Calculated properties

At the RPBE on r2SCAN+rVV10 geometries level, one Ru atom on free-standing monolayer 1H-MoS2 with one S vacancy in the upper face (remark: the same calculation in r2SCAN+rVV10 missed its lab check) shows an Eb at the lowest-energy site, relative to the free atom (positive = bound) of 3.94 eV, a ΔETS for atom permeation, referenced to the gas-phase atom of 0.10 eV, an energy of the lowest-energy site referenced to the adatom on the pristine sheet of -1.68 eV and a transition-state energy for passing through the sheet, relative to an adatom on the pristine sheet of 2.36 eV.
At the rev-vdW-DF2 level, W-substitutional Hf in freestanding ML 2H-WSe2 (remark: not checked against measurements) shows a defect formation energy in the neutral charge state, with chemical potentials set by hcp Hf and bcc W of -0.73 eV.
At the transition-state theory on optB88-vdW//r2SCAN+rVV10 (no better than guessing on published processes) level, the initial uptake of RuO4 after the inhibitor acetylacetone (enol) (100 Pa; a full layer wherever it stays) on pristine TiN(100) compared to amorphous Si3N4 bearing NH2 (4.3 nm⁻²) and NH (4.3 nm⁻²) (at 10 Pa precursor) (remark: r2SCAN+rVV10 missed its lab check on sticking probabilities; first steps on ideal surfaces, not a film's selectivity; one patch of a glass that a learned potential made; the slab has a lower form; this approach missed its lab check on selectivity; uptake on TiN(100) is rough) shows a log10 of the uptake rate ratio, TiN(100) versus Si3N4, 150 °C of 0.5 and a log10 of the uptake rate ratio, TiN(100) versus Si3N4, 250 °C of 1.7.
At the r2SCAN+rVV10 level, perovskite SrTiO3 ((001) film at -1% biaxial strain, space group I4cm) (remark: not checked against measurements) shows a strain energy with respect to the stress-free structure of 8.1 meV per formula unit and an in-plane stress (σxx + σyy)/2 (tensile positive) of -2.7 GPa.
At the ωB97X-D3(BJ) level, the gas-phase reaction TiCl4 + Si(CH3)(OSiH3)3 → Ti(CH3)Cl3 + SiCl(OSiH3)3 (second reactant: a molecular model of a methyl; surface modeled: a low-k organosilicate) shows a change in entropy from reactants to products at 298 K and 1 bar of 40.7 J/(mol K) and a ΣZPE(products) − ΣZPE(reactants) of -5.8 kJ/mol.
According to optB88-vdW//r2SCAN+rVV10, an inhibitor layer of butyltrihydroxysilane (bound by Si(nBu)(OH)3 + NH2* → SiC4H11O3* + NH3) on amorphous Si3N4 with 4.3 NH2 and 4.3 NH per nm² (1.16 nm² cell) (remark: r2SCAN+rVV10 missed its lab check on layers' densities and losses; one patch of a glass that a learned potential made; the slab has a lower form) has a maximum coverage before sites run out or added molecules gain over 0.5 eV less than the first of 3.4 molecules per nm².
According to r2SCAN+rVV10//rev-vdW-DF2, the reaction CH3C(O)CHCHC(CC)CC* → CH2C(O)CHCHC(CC)CC* + H* on Ru(10-11) (remark: not checked against measurements) has a ΔE_rxn (species adsorbed separately) of -0.66 eV.
At the a collision-limit estimate on r2SCAN-D4//PBE0-D3(BJ) level, the gas-phase reaction Ni(vtms)(CO)3 → Ni(vtms)(CO)2 + CO (vtms: vinyltrimethylsilane) (remark: not checked against measurements) shows a log10 of the upper limit to the high-pressure-limit rate constant (s⁻¹) at 200 °C of 7.7, a log10 of the upper limit to the high-pressure-limit rate constant (s⁻¹) at 300 °C of 9.5 and a log10 of the upper limit to the high-pressure-limit rate constant (s⁻¹) at 400 °C of 10.7.